First-principles data

| compound | symmetry | system | functional | remark | result | experiment |
|---|---|---|---|---|---|---|
| HfPtSi | Pnma | Ir_Pt, 1 of 8 replaced | PBEsol | - | substitution energy E_sub 0.13 eV | - |
| ScHfAu4 | P4/mmm | (110) surface, 7.5 Å film | PET-OMAD-S (machine-learned potential) | - | surface energy γ 1.25 J/m^2 | - |
| VNiGa | P-6m2 | Al_Ga, 1 of 12 replaced | PBEsol | - | substitution energy E_sub 0.07 eV | - |
| HgTe | P3221 | Mg_Hg, 16.7% Mg doping | HSEsol | - | calculated largest energy gap near the Fermi level 1.002 eV; calculated HOMO-LUMO gap 1.002 eV | undoped HgTe (phase not stated): band gap = 0.0 eV (zero-gap material) |
| Pt2AgZn2 | P4/mbm | (100) surface, 11.0 Å film | PBEsol | - | WF 4.76 eV | - |
| Ta2Nb3Au | Cmmm | - | r2SCAN | - | volume 17.8 Å^3/atom | - |
| CrSCl | Pmmn | Cu_i^0, 24 atoms per supercell | PBEsol+DMFT | - | max. long-lived d moment (PM state) 3.251 μ_B; largest instantaneous d-electron local moment 3.437 μ_B | - |
| BaPt4Si4 (0 0 1) surface | I4/m | thickness t = 9.2 Å | HSE06 | doubtful: it includes the strain energy of another functional's geometry | surface energy γ 1.16 J/m^2 | - |